Simulation summary

compound; space group; case; method; ⁵⁷Fe isomer shift [mm/s]
Fe5Co5Al6Si4; I-4; element: Fe; r²SCAN, calibrated; 0.23
K2FeO4; Pnma; -; r²SCAN, calibrated; -1.03